First-principles data

crystal & system & functional & remark & result \\
\hline
dried a-SiO2 with strained, exposed Si atoms and 1.4 free OH groups per nm² & O atom (in C3H9HfO3; bonded to C and Hf, and to Si of the surface) of reacted Hf(OMe)4 (split into C3H9HfO3 (on O and Si) and CH3O (on Si)), adsorption density 0.69 nm⁻² & r2SCAN ΔSCF on r2SCAN+rVV10 geometries & its lab check passed, but had no case like this; one small patch, and a learned potential made the glass; the surface is metastable, as it has a lower form; other products may be lower & O 1s BE (vs. E_vac of the adsorbate-free surface, one-point calibration to experiment) 539.08 eV; binding energy offset of the oxygen 1s photoemission peak from the substrate's own peak 0.91 eV; O 1s BE shift from the substrate line (initial-state part only) 1.05 eV; final-state contribution to the O 1s core-level shift relative to the substrate peak -0.14 eV \\
pristine α-Al2O3(0001) & O atom (in C3H5O2; bonded to C, and to Al of the surface) of reacted EtCOOH (split into C3H5O2 (on Al) and H (on O)), adsorption density 0.73 nm⁻² & HSE06 ΔSCF on r2SCAN+rVV10 geometries & other products may be lower & O 1s BE (vs. E_vac of the adsorbate-free surface, one-point calibration to experiment) 537.45 eV; binding energy offset of the oxygen 1s photoemission peak from the substrate's own peak 2.21 eV \\
HfO2(-111) (monoclinic, clean surface) & surface O atom (bonded to H and 2 Hf; 0.1 Å above the adsorbate-free surface's top heavy atom) beside reacted HBr (split into Br (on Hf) and H (on O)), adsorption density 0.76 nm⁻² & r2SCAN ΔSCF on r2SCAN+rVV10 geometries & its lab check passed, but had no case like this; other products may be lower & O 1s BE (vs. E_vac of the adsorbate-free surface, one-point calibration to experiment) 536.99 eV; binding energy offset of the oxygen 1s photoemission peak from the substrate's own peak 1.50 eV; O 1s BE shift from the substrate line (initial-state part only) 0.42 eV; final-state contribution to the O 1s core-level shift relative to the substrate peak 1.08 eV \\